Computed values

Task: estimate the r²SCAN + SOC result for CB electrons in Bi$_{2}$TeI (space group R-3m) (remark: The undoped crystal's own electrons and holes change the coefficient by 10 μV/K or more up to 10²⁰ per cm³ at 300 K, up to 10²⁰ at 600 K and up to 10²⁰ at 900 K, and the second set's often at heavier doping and lower temperature too. Those values hang on the overlap, and on giving electrons and holes the same relaxation time. r2SCAN can close a real gap. HSE06 gives these bands no gap).
Answer: absolute Seebeck coefficient S(T = 900 K) at doping level N = 1e+18 cm⁻³ -4 uV/K and absolute Seebeck coefficient S(T = 900 K) at doping level N = 1e+19 cm⁻³ -5 uV/K

Task: estimate the r²SCAN + SOC result for pyrochroite Mn(OH)2 (space group P-3m1).
Answer: magneto-crystalline anisotropy energy density K$_{MCA}$ 0.075 MJ/m³ and magnetic anisotropy ΔE 0.020 meV per magnetic atom

Q: What does r²SCAN+rVV10 and r²SCAN give for GaCuTeSe (space group Cc)?
A: The effective mass of the hole polaron is 0.35 m_e.

Task: estimate the r²SCAN result for Ag6SiO4(SO4) (space group I41/amd) (at 300 K).
Answer: heat-capacity-weighted relative anharmonic linewidth (% of phonon frequency) 3.9

Task: estimate the r²SCAN result for Ir$_{2}$RhMg$_{3}$Y$_{3}$ (space group P-62m).
Answer: V$_{zz}$(Ir) 14.3 ×10²¹ V/m², η$_{Q}$(Ir) 0.00, magnitude of C$_{Q}$(Ir) 281 MHz and highest nuclear quadrupole resonance frequency of iridium 141 MHz

Task: estimate the r²SCAN result for IrCr$_{4}$W (space group F-43m).
Answer: energy of the lowest competing magnetic order relative to the lowest altermagnetic order 0.8 meV per magnetic atom

Task: estimate the r²SCAN+rVV10 result for the 197Au Mössbauer spectrum of AuBaSe$_{3}$ (space group P2$_{1}$/m).
Answer: ΔE$_{Q}$(Au) -3.30 mm/s, V$_{zz}$(Au) -28.1 ×10²¹ V/m² and η$_{Q}$(Au) 0.81

Q: What does r²SCAN give for Ba6RhPd2Pt (space group R3)?
A: The V$_{zz}$(Pt) is -6.03 ×10²¹ V/m² and the η$_{Q}$(Pt) is 0.00.

Task: estimate the r²SCAN with HSE06 band edges result for Fe at the Mg position (FeMg) in wolframite-type WMgO$_{4}$ (remark: further charges may be stable).
Answer: (3+/2+) triple donor level above the valence band 0.84 eV and (2+/1+) double donor level above the valence band 0.85 eV

Q: What does HSE06 + SOC give for ordered W$_{0.75}$Mo$_{0.25}$Se$_{2}$ (space group P-6m2)?
A: The intrinsic S at T = 600 K (DOS scattering model) is 110 uV/K.

Q: What does r²SCAN give for PtCo$_{2}$W (space group I-4m2)?
A: The V$_{zz}$(Pt) is -5.85 ×10²¹ V/m² and the η$_{Q}$(Pt) is 0.00.

Q: What does r²SCAN give for Y4ZnSi3 (space group Pmm2)?
A: The V$_{zz}$(Zn) is -1.79 ×10²¹ V/m², the η$_{Q}$(Zn) is 0.17, the magnitude of C$_{Q}$(Zn) is 5.28 MHz and the highest nuclear quadrupole resonance frequency of zinc is 1.57 MHz.